We ran r2SCAN ΔSCF on HSE06 geometries on a Hf atom (bonded to 6 O at 1.96 to 2.81 Å and 1 H at 1.99 Å; bonded to the added H; 1.2 Å into the orthorhombic Hf0.5Zr0.5O2 from the interface) at an O vacancy with added 2 H (charge +2; 0.7 Å into the amorphous SiO2 from the interface) in a stack of o-phase Hf₀.₅Zr₀.₅O₂(100) on an amorphous SiO₂ layer (remark: atoms' shifts narrowly missed their lab check; one small model of the interface; the alloy is an ordered stand-in; includes a wider rearrangement of the stack; the frozen core made Hf's shifts 21% too large in test molecules) and found that its Hf 4f chemical shift relative to the same atom in the absence of the defect is 0.24 eV.